{"formula": "native cobalt oxide, modelled as wurtzite CoO(0001) with 5.7 bridging OH/nm²", "case": "reaction [C5H7O2]* + Ru(tmm)(CO)3 → [C5H7O2]Ru(tmm)(CO)2* + CO (Ru(tmm)(CO)3 = tricarbonyl(trimethylenemethane)ruthenium) at a full inhibitor layer of acetylacetone (enol) (bound by Hacac + OH* → C5H7O2* + H2O; 2.8 per nm²), less one molecule per cell,, supercell area 1.40 nm², p_gas = 10 Pa", "xc": "transition-state theory on optB88-vdW//r2SCAN+rVV10", "remark": "not checked against measurements; a higher saddle may lie on the way; other bonds change too; this method nearly closes the oxide's gap; with estimated vibrations", "log10 of the net rate per site in s⁻¹, ignoring competing reactions (150 °C)": -22.8, "log10 of the net rate per site in s⁻¹, ignoring competing reactions (250 °C)": -18.6, "log10 of the net rate per site in s⁻¹, ignoring competing reactions (350 °C)": -15.8}
{"formula": "gas-phase reaction Ti(NEt2)4 + HF → TiF(NEt2)3 + HNEt2", "xc": "transition-state theory on r2SCAN-D4//PBE0-D3(BJ)", "remark": "not checked against measurements; the reactants first form a complex; the barrier from the reactants' complex may be much higher", "log10 of the rate per molecule in s⁻¹ under 100 Pa of the co-reactant (300 °C)": 6.3, "log10 of the rate per molecule in s⁻¹ under 100 Pa of the co-reactant (400 °C)": 5.6}
{"formula": "a-Al₂O₃ slab with 7.2 surface OH per nm²", "case": "reaction MoCl5 → MoCl4* + Cl* at a full inhibitor layer of bis(dimethylamino)dimethylsilane (bound by SiMe2(NMe2)2 + H* → SiC4H12N* + C2H7N; 1.8 per nm²), less one molecule per cell,, supercell area 1.11 nm², p_gas = 10 Pa", "xc": "transition-state theory on rev-vdW-DF2//r2SCAN+rVV10", "remark": "not checked against measurements; one patch of a glass that a learned potential made; the product can fall back, so it assumes a further step that takes 1 s; the slab has a lower form; with estimated vibrations", "log10 of the net rate per site in s⁻¹, ignoring competing reactions (250 °C)": -4.7, "log10 of the net rate per site in s⁻¹, ignoring competing reactions (400 °C)": -6.1, "log10 of the net rate per site in s⁻¹, ignoring competing reactions (550 °C)": -7.5}
{"formula": "gaseous BMe2I", "xc": "PBE0-D3(BJ)", "B-C distance (centre to ligand) [Å]": 1.553, "B-I distance (centre to ligand) [Å]": 2.156, "intrinsic atomic orbital charge on the central B [e]": 0.22, "Bader charge on the central B [e]": 1.71}
{"formula": "SiCl₂F₂(ads) → SiClF₂(ads) + Cl(ads) on Si-terminated RhSi(011) (MnP type, axes b < a < c)", "xc": "optB88-vdW//rev-vdW-DF2", "remark": "the same calculation in rev-vdW-DF2 missed its lab check", "activation barrier from the adsorbed reactant [eV]": 0.81, "energy of the transition state relative to the gas-phase reactant [eV]": 0.33}
{"formula": "interstitial carbon impurity in an asymmetric Σ75 coincidence boundary of fcc rhodium, (3 4̄ 0)/(2 1̄1 10), 52.2°", "case": "site 1 of 141, sorted from most to least stable with an ML potential, 0.92 solute atoms nm⁻²", "xc": "PBEsol + Landauer transport", "remark": "the same calculation in r2SCAN missed its lab check on pure metals' clean boundaries", "specific resistance added to the clean boundary's [fΩ m²]": 0.001, "specific resistance [fΩ m²]": 0.424, "mean electron reflection probability (incident from the (3 -4 0) grain) [%]": 49.8, "mean electron reflection probability (incident from the (2 -11 10) grain) [%]": 49.2, "Landauer conductance per area [×10¹⁵ S/m²]": 1.168}
{"formula": "amorphous Si₂N₂O surface terminated with 1.7 NH₂, 3.4 OH and 3.4 NH groups per nm²", "case": "reaction O-H* + MoOCl4 → O-MoOCl3* + HCl, supercell area 1.18 nm², p_gas = 10 Pa", "xc": "transition-state theory on rev-vdW-DF2//r2SCAN+rVV10", "remark": "not checked against measurements; its edge-sharing tetrahedra may be unusually reactive; one patch of a glass that a learned potential made; the adsorbed by-product has given its proton to another atom; the slab has a lower form", "Arrhenius activation energy of desorption of the gaseous product (250 °C) [eV]": 0.44, "log10 of the rate constant of desorption of the gaseous product in s⁻¹ (250 °C)": 12.4}
{"formula": "N vacancy near the SiO₂/polar-GaN interfaces", "case": "1.3-Å depth in GaN relative to interface 1, (0001) (Ga-polar) GaN face adjoining SiO₂, bonded to 4 Ga atoms", "xc": "DFT-HSE06", "remark": "one site in one model; one charge is only metastable; this method missed its lab check; includes rebonding", "vertical level above valence band of GaN (charge -3 to -2) [eV]": 3.03, "relaxation energy after the vertical transition (charge -3 to -2) [eV]": 1.19, "mass-weighted displacement ΔQ between the charge states (-2/-3) [amu^½ Å]": 9.2}
{"formula": "perovskite CaTiO3 with 1 Sn for Ti in 8 formula units", "case": "stress-free, space group P1, pseudocubic axes a ≤ b ≤ c", "xc": "DFT-PBEsol", "remark": "the same calculation in PBEsol on the r2SCAN+rVV10 structure missed its lab check", "optical permittivity along a": 5.84, "optical permittivity along b": 5.84, "optical permittivity along c": 5.80}
{"formula": "Si-I", "case": "(Au_Si–N_Si) defect complex, charge 0, spin 1, about C3v symmetry, nucleus: Si with 4 Si at 2.36 Å, 5.9 Å from the atom with the most spin, mean of 3 alike", "xc": "DFT-HSE06", "remark": "the ground state is unsure; the isotropic part lacks core polarization", "isotropic ²⁹Si hyperfine coupling a [MHz]": -6.17, "axial ²⁹Si hyperfine coupling b (A∥ = a + 2b) [MHz]": -1.33}
{"formula": "Bi-doped tetragonal (P42/nmc) ZrO₂ with Bi on 18.8% of cation sites and compensating vacancies on 4.69% of O sites", "case": "zero pressure, one Zr₂₆Bi₆O₆₁ SQS", "xc": "DFT-PBEsol", "remark": "not checked against measurements; the tetragonal cell is distorted, and is tetragonal only on average; the cell is held, and may deform if free", "mean optical permittivity": 5.90}
{"formula": "gas-phase reaction AlHMe2 + H2O → AlMe2(OH) + H2", "xc": "PBE0-D3(BJ)", "remark": "not checked against measurements; the reactants first form a complex; the barrier from the reactants' complex may be much higher", "activation enthalpy at 298 K (one step, from separated reactants) [kJ/mol]": -34.1, "activation entropy at 298 K and 1 bar (one step, from separated reactants) [J/(mol K)]": -149}